Calculated properties

With PBE0-D3(BJ)/SMD//B3LYP-D4, we obtain for the aqueous cleavage of the Si-O bond of SiF3-OSiH3 (a cluster model of SiO2) by acid hydrolysis with H3O⁺ (2 further explicit waters, etchant at 1 mol/L, associative path) (remark: this method missed its lab check; probably too high, as the hydronium must stay beside the bond) a ΔGRC relative to isolated reactants (T = 25 °C) of 30.0 kJ/mol, a ΔG(INT1, adduct) at 25 °C relative to separated reactants of 59.6 kJ/mol, a Gibbs energy ΔG at 25 °C of transition state 2 (2 hydrogen transfers) referenced to infinitely separated reactants of 66.9 kJ/mol, a ΔG(separated reactants → adduct Int2) at 25 °C of 65.2 kJ/mol and a free energy of the product complex with respect to the isolated reactants at 25 °C of 45.1 kJ/mol.
With CCSD(T)//ωB97X-D3(BJ), we obtain for gas-phase ligand exchange between Sn(C₂H₅)Cl₃ and Zn(C₂H₅)₂ to form Sn(C₂H₅)₂Cl₂ and Zn(C₂H₅)Cl (remark: not checked against measurements) a ΔH_rxn at 298 K of -80.9 kJ/mol.
Calculations on Nb(CH3)3Cl2 adsorbed on Si-terminated NbSi2(10-12) precovered with 5.2 I per nm² (1.53 nm² cell) with optB88-vdW//rev-vdW-DF2 (remark: the same calculation in rev-vdW-DF2 missed its lab check on clean surfaces) yield a binding energy to the surface (negative if bound) of -0.82 eV.
Calculations on Sb on Al's site in InAl3P4 (space group P-43m) (an ordered alloy) with r2SCAN with HSE06 band edges (remark: the host's gap may be too narrow) yield a trap level Et − Ev (2+/+) of 1.07 eV, a trap depth Ec − Et (2+/+) of 1.33 eV, a trap level Et − Ev (+/0) of 1.55 eV and a trap depth Ec − Et (+/0) of 0.85 eV.
Calculations on a Zn atom (neighbours O at 1.97, 1.99 and 2.03 Å; H at 1.56 Å; nearest metal Zn at 2.90 Å; 1.56 Å from the defect) at interstitial H (charge -1; as H on metal; nearest metals Zn at 1.6 Å, Ga at 2.6 Å, Zn at 2.7 Å, Zn at 3.0 Å and Ga at 3.0 Å) in non-crystalline Ga-Zn oxide of metal composition Ga:Zn = 1:5 with HSE06 ΔSCF on r2SCAN geometries (remark: not checked against measurements; a learned potential made the glass; usually not the lowest form at this charge; includes a lasting rearrangement of the glass; without the cell's charged background, about 0.2 eV higher per unit of positive charge) yield a ΔEB(Zn 2p) with respect to the pristine-film Zn average of -0.05 eV.
With r2SCAN+rVV10, we obtain for Sc-doped SrZrO₃ perovskite with 1 Sc on Zr sites and 1 interstitial hydrogen per 8 f.u. (relaxed to zero stress, lowest-energy configuration sampled, SG P1) (remark: not checked against measurements) an average distance from Sr to its bonded neighbors of 2.664 Å, a minimum first-shell bond length R_min of Sr of 2.477 Å, an effective coordination number of Sr of 7.7, a largest deviation of Sr from its ideal lattice site of 0.29 Å, an average distance from Zr to its bonded neighbors of 2.098 Å and a minimum first-shell bond length R_min of Zr of 1.987 Å.
Calculations on the N vacancy at the perfect basal screw dislocation in AlN (space group P63mc) (Burgers vector 1/3⟨11-20⟩, line along ⟨11-20⟩, core structure: shuffle set, in the middle of a six-membered ring, one defect per 12.4 Å of line) with HSE06 on r2SCAN geometries (remark: the same calculation in r2SCAN missed its lab check in Si) yield a binding energy to the dislocation in charge state +1 (positive = attractive) of 1.24 eV, a binding energy to the dislocation in charge state +3 (positive = attractive) of 2.77 eV, a binding energy to the dislocation in charge state 0 (positive = attractive) of 2.03 eV, a binding energy to the dislocation in charge state -1 (positive = attractive) of 3.03 eV and a binding energy to the dislocation in charge state -2 (positive = attractive) of 3.35 eV.
With DFT (r2SCAN), we obtain for a complex of N at the O position and N at the O position in periclase (MgO) (energetically preferred configuration in each charge state) (remark: the supercell may bias an open shell's anisotropy; not checked against measurements) a lowest principal elastic dipole moment at charge +2 and EF = Ev (positive sign: defect expands the lattice) of 6.6 eV, an elastic dipole P_mid (intermediate eigenvalue, positive for outward expansion of the crystal), charge +2, EF = VBM of 12.3 eV and a most positive principal value of the elastic dipole tensor for charge state +2, Fermi level pinned at the VBM (positive for an expansive defect) of 27.0 eV.
Calculations on the band of the antisymmetric Hf-O stretch of OH bonded to two Hf (the higher in wavenumber of 2 such; one mode per cell) at the reacting site after the step O-HfCl3* + H2O → O-HfCl2(OH)* + HCl (earlier: HfCl4 binds at O-H and loses Cl as HCl) on amorphous HfO₂ surface with 6.7 OH groups per nm² (supercell cross-section 1.2 nm²) with DFT (PBEsol) (remark: such values missed their lab check in r2SCAN+rVV10; one small patch, and a learned potential made the glass; the product may have lower forms; less sure, as it couples to atoms that were held) yield an ω_harm of 596 1/cm.
Calculations on an added Si atom (bonded to 8 Mo at 2.50 to 2.96 Å; 0.3 Å into the electrode from the electrode's outer plane) at Si on Mo's site (0.3 Å into the electrode from the electrode's outer plane) in a stack of amorphous Al₂O₃ layer between (110)-oriented molybdenum electrodes with an additional 6.2 oxygen atoms per square nanometre with PBEsol ΔSCF on r2SCAN geometries (remark: atoms' shifts narrowly missed their lab check; one small model of the interface; the stack has a lower, rebuilt form) yield a Fermi-level-referenced Si 2p binding energy (calibrated with one measured line) of 99.37 eV.
With r2SCAN on HSE06 geometries, we obtain for a complex of F at an interstitial site and Zn at the Ga position in wurtzite GaN (space group P6₃mc) (charge -1, spin 1/2, about Cs symmetry, nucleus: N with 3 Ga at 1.89 to 1.94 Å, with the most spin) (remark: in a test radical the isotropic part was over 25% off the all-electron value) a ¹⁴N Fermi contact hyperfine constant of 58.7 MHz and a ¹⁴N anisotropic hyperfine constant b (A∥ = a + 2b) of 38.6 MHz.
With DFT (r2SCAN), we obtain for a complex of Sn at the Zn position and Al at the Zn position in zincite (ZnO) (charge +1, Cs symmetry, local vibrational mode: the 5th highest of 7, in a phonon gap) (remark: its lab check passed, but had no case like this; the structure may be metastable in r2SCAN) a harmonic vibrational wavenumber of 329 1/cm.